{"compound": "BaCdGeS₄", "space_group": "P2₁/m, no. 11", "method": "DFT-r2SCAN", "onset of the high-absorption region (α ≥ 10/μm) [eV]": 3.563, "reflectivity R(λ = 589 nm) [%]": 18.61, "real refractive index (589 nm)": 2.518, "589 nm extinction coefficient": 0.000, "real refractive index (193 nm)": 2.261, "193 nm extinction coefficient": 1.850}
{"compound": "Nb₆Co₇ mu phase", "system": "-2% uniaxial strain along [0001]", "method": "PBEsol+DMFT", "calculated VBM–CBM gap [eV]": 0.00}
{"compound": "Fe₃B", "space_group": "I4̄2m, no. 121", "system": "-1.2% biaxial strain in the (100) plane", "method": "DFT-PBEsol", "near-Fermi-level density of states (DOS, window half-width ≈ 0.4 eV) [states/eV per atom]": 0.928, "spin polarization P close to the Fermi level [%]": 3.22, "maximum spin magnetic moment on a single atom [μB]": 1.777, "strain energy per atom [meV per atom]": 3.262, "mean in-plane normal stress in the tension-positive convention [GPa]": -4.686}
{"compound": "orthorhombic FeSi₂", "system": "at 4 GPa", "method": "M08-SO", "calculated smallest direct gap [eV]": 4.041, "experimental value": "FeSi2 (β, Cmce) at ambient pressure: smallest direct gap 0.85 eV (298 K, optical measurements)"}
{"compound": "UH2O4", "space_group": "Cmce", "method": "DFT-PBEsol", "calculated smallest direct gap [eV]": 1.782}
{"compound": "FeIrCuZn", "space_group": "F4̄3m, no. 216", "method": "optB88-vdW", "average electron speed at the Fermi level [10⁵ m/s]": 3.163, "spin polarization P close to the Fermi level [%]": -57.34, "maximum spin magnetic moment on a single atom [μB]": 2.821}
{"compound": "BaAg2", "space_group": "Imma", "system": "on the lattice of BaZn2", "method": "DFT-r2SCAN", "⟨d_NN⟩ [Å]": 2.922, "⟨d_NN⟩ (Ag site, 4-fold coordination) [Å]": 2.829}
{"compound": "Rb2K2CdBi2", "space_group": "R-3m", "method": "GAM", "formation energy [eV atom⁻¹]": -0.24}